gas-phase dissociative electron attachment e⁻ + OsMe4 → OsMe3 + CH3⁻ by r2SCAN-D4//ωB97X-D3(BJ) (remark: not checked against measurements) -> reaction threshold energy from thermochemistry at 0 K 3.02 eV
gaseous RhCl(CO)2, name: dicarbonylchlororhodium by ωB97M-V//ωB97X-D3(BJ) -> energy change on structural relaxation of the cation after vertical ionization -0.30 eV, negative-ion energy change on relaxing from the neutral's geometry -0.44 eV
low-density a-InGaZnO4 model with ρ = 5.24 g·cm⁻³, O atom (bonded to 2 In, 1 Ga and 1 Zn; 3.83 Å from the defect) at an O vacancy holding one H (charge -1; as H on metal; the missing O was bonded to 2 In and 1 Ga; nearest metals Ga at 1.8 Å, In at 2.2 Å, In at 2.5 Å, Ga at 3.2 Å and In at 3.5 Å) by r2SCAN meta-GGA (remark: not checked against measurements; a learned potential made the glass; metals trap two of the electrons, and in HSE06 such forms are almost never as stable as charge +1; includes a lasting rearrangement of the glass; without the cell's charged background, about 0.2 eV higher per unit of positive charge; with the core hole its sign may differ) -> ΔE_B(O 1s, initial state) with respect to the pristine-film O average 0.19 eV, initial-state chemical shift of the O 1s XPS binding energy from the same atom's defect-free value -0.33 eV
reaction Ir(C2H4)2Cp(g) + 5/4 (CH3)3CNH2(g) → Ir(s) + 51/8 C2H4(g) + 5/4 HCN(g) by rev-vdW-DF2 (remark: this method missed its lab check, putting depositions too far uphill) -> electronic energy of reaction 4.98 eV, Δ_rG at 200 °C, p_i = 1 bar for every gas 0.27 eV, Δ_rG at 300 °C, p_i = 1 bar for every gas -0.61 eV, Δ_rG at 400 °C, p_i = 1 bar for every gas -1.47 eV
4H-SiC, Mn_Si, 4H polytype, charge 0, spin 3/2, on the hexagonal site of Si, about C3v symmetry, nucleus: C with 3 Si at 1.84 to 1.85 Å and 1 Mn at 2.00 Å, 2.0 Å from the atom with the most spin by PBEsol on HSE06 geometries (remark: may be spin-contaminated) -> ¹³C Fermi contact term a 1.36 MHz, dipolar ¹³C hyperfine coupling constant T (A∥ = a_iso + 2T) 2.95 MHz, net unpaired spin inside the atomic Voronoi polyhedron 0.090 electrons
dimerized Si(100) (2×1) with a single Br chemisorbed on every dimer atom, one impact of a neutral 50 eV Ar atom, incident along the normal, on a line that passes 0.53 Å from Si 2.5 Å below the top and 1.39 Å from Si 3.8 Å below the top, slab at 0 K, at the moment of the greatest force on the projectile by PBEsol on r2SCAN geometries (remark: not checked against measurements; one trajectory, not a mean) -> relative potential energy (reference: substrate at rest, projectile far from the surface) 23.41 eV
an isolated pair of neutral K and Bi atoms, lowest electronic state found by scalar-relativistic r2SCAN -> highest occupied molecular orbital (HOMO) energy at r = 2.2 Å -3.60 eV, highest occupied molecular orbital (HOMO) energy at r = 2.4 Å -3.22 eV, highest occupied molecular orbital (HOMO) energy at r = 2.6 Å -3.03 eV, highest occupied molecular orbital (HOMO) energy at r = 2.8 Å -3.09 eV, highest occupied molecular orbital (HOMO) energy at r = 3 Å -3.12 eV
reaction Ru(cod)(CO)2* → Ru(cod)(CO)* + CO* on Ru(0001), cod: 1,5-cyclooctadiene by r2SCAN+rVV10//rev-vdW-DF2 (remark: this method puts whole depositions too far uphill) -> ΔE_rxn (species adsorbed separately) -0.02 eV
cubic diamond (C), H_i-V_C pair, charge 0, spin 3/2, about C3v symmetry, nucleus: C with 4 C at 1.54 Å, 2.52 Å from the atom with the most spin, mean of 3 alike, the higher in isotropic coupling's size of 2 such by r2SCAN on HSE06 geometries (remark: a state with opposed spins is lower; not HSE06's ground state; in a test radical the isotropic part was over 25% off the all-electron value) -> ¹³C Fermi contact term a 4.50 MHz, dipolar ¹³C hyperfine coupling constant T (A∥ = a_iso + 2T) -0.43 MHz
amorphous In2O3, In atom (neighbours O at 2.04, 2.06, 2.09 and 2.10 Å; nearest metal In at 3.29 Å; 2.84 Å from the defect) at interstitial H (charge +1; as a hydroxyl; nearest metals In at 2.7 Å, In at 2.8 Å, In at 3.1 Å, In at 3.2 Å and In at 3.2 Å) by HSE06 on r2SCAN geometries (remark: such values missed their lab check, which had only other elements; a learned potential made the glass; includes a lasting rearrangement of the glass) -> ¹¹⁵In quadrupolar coupling constant C_Q -242 MHz, η_Q 0.55
lone Sb atom on a substrate-free pristine 1T-PtS2 single layer by HSE06+rVV10 on r2SCAN+rVV10 geometries (remark: not checked against measurements) -> barrier to cross the sheet from its landing position 3.06 eV
HF adsorbed on hydroxylated α-Al2O3(0001), with 5.1 terminal OH and 5.1 bridging OH per nm², coverage 0.73 per nm², intact by rev-vdW-DF2//r2SCAN+rVV10 (remark: not checked against measurements; at best metastable, as a reacted form is lower in r2SCAN+rVV10) -> adsorbate binding energy E_b (more negative = stronger binding) -0.84 eV
wurtzite GaN [P63mc], Cr on Ga's site, in its lowest form at each charge by HSE06 hybrid DFT (remark: not checked against measurements) -> ΔE_form at ε_vol = -1.5% (hydrostatic), q = -1, E_F at VBM 81 meV, ΔE_form at ε_vol = +1.5% (hydrostatic), q = -1, E_F at VBM -81 meV, change in defect formation energy at -2% biaxial strain in the (001) plane for charge state -1, with the Fermi level at the VBM 146 meV, change in defect formation energy at +2% biaxial strain in the (001) plane for charge state -1, with the Fermi level at the VBM -333 meV, E_form(ε = -1%) − E_form(ε = 0), uniaxial σ ∥ [100], q = -1, E_F = E_V, lowest-energy orientation -14 meV, E_form(ε = +1%) − E_form(ε = 0), uniaxial σ ∥ [100], q = -1, E_F = E_V, lowest-energy orientation -73 meV
0.5 ML O(3-fold hollow)/Mo(110)-(2×1), O atom (bonded to C and Hf, and to Mo of the surface) of intact adsorbed Hf(OMe)4, adsorption density 0.89 nm⁻² by r2SCAN ΔSCF on r2SCAN+rVV10 geometries (remark: not checked against measurements) -> core-level O 1s binding-energy shift (relative to O bonded to C and Hf in gaseous Hf(OMe)4, after adding the adsorbate-free surface's work function) -0.30 eV, initial-state part of the O 1s shift (relative to O bonded to C and Hf in gaseous Hf(OMe)4, after adding the adsorbate-free surface's work function) 2.12 eV, final-state (screening) part of the O 1s shift (relative to O bonded to C and Hf in gaseous Hf(OMe)4, after adding the adsorbate-free surface's work function) -2.42 eV
InP [F-43m, No. 216], In-site Si at the 30° P-core Shockley partial, Burgers vector 1/6⟨112⟩, line along ⟨110⟩, glide plane (111), core structure: glide set, with its core atoms paired along the line, one defect per 16.7 Å of line by r2SCAN meta-GGA -> Si nearest-neighbour distance at the dislocation core (q = +1) 2.26 Å, Löwdin Q(Si), core site, charge state +1 0.49 e, distance of the lowest-energy site from the dislocation core centre, charge state +1 6.5 Å, excess Voronoi volume of its most stable site in the clean dislocation core, for charge state +1 -2.6 %
Cu(CH3N(CH3)CH2C(CH3)O) adsorbed on Al-terminated θ-CuAl2(001) by rev-vdW-DF2 -> shortest Cu-Cu bond length at the adsorbate/surface interface 2.33 Å, shortest interfacial Cu–Al bond, adsorbate Cu to surface Al 2.44 Å, shortest interfacial C–Al bond, adsorbate C to surface Al 2.14 Å, shortest interfacial O–Al bond, adsorbate O to surface Al 1.88 Å, longest C-C bond length in the adsorbate 1.54 Å, intra-adsorbate C–O bond length 1.53 Å